Computed values

When MnNi2 [I41/amd] is calculated with DFT-r2SCAN, the bulk modulus B0 is 174 GPa.